PET-OMat-S (machine-learned potential) run on rhombohedral MgGe2 in R-3m finished: heat of formation = -0.04 eV/atom
r2SCAN run on rhombohedral WN2 in R-3m finished: heat of formation = 0.25 eV/atom
PBEsol run on monoclinic Sn6SSeTe4 in Cm finished: heat of formation = -0.22 eV/atom
SCAN run on La2Li3AlSn4 in P-4m2 (remark: doubtful: it includes the strain energy of another functional's geometry) finished: heat of formation = -0.66 eV/atom
PBEsol run on orthorhombic CoPt2Cu3 in Pmmm finished: heat of formation = -0.07 eV/atom
r2SCAN run on monoclinic C3H9Br2IS in C2/c finished: heat of formation = -0.29 eV/atom
WC run on Mg2SnO4 in C2/m (remark: doubtful: it includes the strain energy of another functional's geometry) finished: heat of formation = -2.26 eV/atom
r2SCAN+D3(BJ) run on monoclinic Ti3Te2Se in C2/m finished: heat of formation = -0.94 eV/atom
PBEsol run on orthorhombic CoAu5 in Cmmm (remark: not the ground state) finished: heat of formation = 0.15 eV/atom
LDA run on tetragonal LaMnAl6 in P4/mmm, ferromagnetic order finished: heat of formation = -0.21 eV/atom
r2SCAN run on trigonal Ni4In3Sn2Sb in P3m1 finished: heat of formation = -0.17 eV/atom
r2SCAN run on orthorhombic BaSrAu2Sn in Imm2, 47% unlike-species pairs, Imm2 ordering finished: heat of formation = -0.80 eV/atom
PBEsol run on tetragonal BiNbO4 in I41/a (remark: doubtful: two programs disagree under PBEsol) finished: heat of formation = -2.21 eV/atom
PBEsol run on tetragonal Pb4ZnS3Se2 in I4mm finished: heat of formation = -0.48 eV/atom
HSE06+D3(BJ) run on triclinic C24H20ClNO2Te2 in P-1 finished: heat of formation = -0.02 eV/atom
r2SCAN+rVV10 run on TaS2 in Pa-3 (remark: doubtful: it includes the strain energy of another functional's geometry) finished: heat of formation = -0.84 eV/atom; vs observed: TaS2 (phase not stated): formation enthalpy = -84.6 kcal/mol (298 K)
r2SCAN run on tetragonal ScZr4TiPb4 in P4/m finished: heat of formation = -0.27 eV/atom
optB88-vdW run on tetragonal HgMg4S5 in I-4 finished: heat of formation = -1.53 eV/atom
TM run on tetragonal YSi3 in I4/mmm (remark: doubtful: it includes the strain energy of another functional's geometry) finished: heat of formation = -0.52 eV/atom
PET-OMAD-S (machine-learned potential) run on trigonal PbHg2Se2Te in P3m1 finished: heat of formation = -0.19 eV/atom
revTPSS run on rhombohedral Y3Si in R-3m (remark: doubtful: it includes the strain energy of another functional's geometry) finished: heat of formation = -0.18 eV/atom
SevenNet-l3i5 (machine-learned potential) run on triclinic Sn2Te3 in P1 finished: heat of formation = -0.15 eV/atom
BLYP run on HfIrSn in Pnma (remark: doubtful: it includes the strain energy of another functional's geometry) finished: heat of formation = -0.34 eV/atom
r2SCAN+SOC run on tetragonal Pb4SnS3Se2 in I4/mmm finished: heat of formation = -0.56 eV/atom
SevenNet-l3i5 (machine-learned potential) run on orthorhombic Ca8Pd5AuZn2 in Fmm2, 50% unlike-species pairs, Fmm2 ordering finished: heat of formation = -0.63 eV/atom
LDA run on orthorhombic C3H20N4S10 in Fmm2 (remark: doubtful: it includes the strain energy of another functional's geometry) finished: heat of formation = -0.37 eV/atom
r2SCAN run on cubic ZrSi3 in Pm-3m finished: heat of formation = -0.05 eV/atom
RPA@r2SCAN run on trigonal ZrPtSe2Te2 in P-3m1 finished: heat of formation = -0.92 eV/atom
r2SCAN run on tetragonal Zr2N in I41/amd finished: heat of formation = -1.38 eV/atom
LDA run on hexagonal YNiIn in P-62m (remark: doubtful: it includes the strain energy of another functional's geometry) finished: heat of formation = -0.53 eV/atom
r2SCAN+D3(BJ) run on trigonal Ta2Sn3S10 in P-3m1 finished: heat of formation = -0.81 eV/atom
HSE06 run on trigonal Pt2Ni3In4 in P3m1 finished: heat of formation = -0.31 eV/atom